DFT results

[DFT (PBEsol)] monoclinic Ge2SbPO (Cm, #8), -2.25% (100) biaxial strain: volume = 21 Å³/atom